Compound; Symmetry; Functional; Result
monoclinic Na2HgSiS3Se; Cm; r2SCAN; static permittivity 10.9
tetragonal Ag2HfZn3; P4/mmm; HSE06; calculated band gap 0.00 eV